Computed values

With DFT-HSE06, we obtain for the (001) surface of Zr3As2 in Pnma (10.1 Å film) a WF of 3.94 eV. Calculations on a (1 1 0) slab of Au3Ag2 in P4/m (13.5 Å thick) with DFT (LDA) yield a WF of 4.68 eV.